CH* + O* → OH* + C* on the Ru(10-11) surface by optB88-vdW//rev-vdW-DF2 (remark: not checked against measurements) => energy of reaction with all species adsorbed separately 0.52 eV
Si(111), with one H on each top Si atom, etch step (*Si)SiCl3 + H(g) → *Si• + SiHCl3(g) (H• breaking the last Si-Si back bond), 1.15 nm² cell by HSE06-D3(BJ)//r²SCAN+rVV10 (remark: this method missed its lab check on barriers; no saddle was found; semilocal DFT tends to lower or remove radicals' barriers) => overall activation barrier including product desorption (maximum energy increase from any state to a subsequent one) 0.47 eV
OH/H-terminated Ge(100)-(2×1) (one of each per dimer, all OH on the same side of the dimer row), band of the Ge-O stretch of OH bonded to Ge (one mode per cell) at the reacting site before the step O-H* + MoO2Cl2 → O-MoO2Cl* + HCl, 1.3 nm² cell by r²SCAN+rVV10 => average bond length for the stretching mode 1.804 Å, Cartesian IFC between the bonded atoms in the bond direction 18.9 eV/Å²
In2O3 (amorphous), O atom (bonded to 4 In at 2.10 to 2.23 Å) (the higher in coupling of 2 such), defect-free, quenched sample 2 by LAK on r²SCAN geometries (remark: such values missed their lab check; a learned potential made the glass) => ¹⁷O quadrupole coupling C_Q (eQV_zz/h) 2.20 MHz